Task: estimate the PBEsol+SOC result for HfTaF6 (space group Fm-3m) (remark: doubtful: a missing or small moment may come from starting with too little spin, or none).
Answer: mean density of states in a window of roughly ±0.2 eV centred on EF 0.849 states/eV per atom

Task: estimate the HISS result for Zn2NiSi (space group P63/mmc).
Answer: mean density of states in a window of roughly ±0.2 eV centred on EF 0.205 states/eV per atom

Q: What does DFT-PBEsol give for Sn5C2Ge3 (space group R3m) (external pressure of 4 GPa)?
A: The mean density of states in a window of roughly ±0.2 eV centred on EF is 0.178 states/eV per atom.

Q: What does DFT-HSE06 give for ZnPtPd2 (space group P4/mmm)?
A: The mean density of states in a window of roughly ±0.2 eV centred on EF is 0.631 states/eV per atom.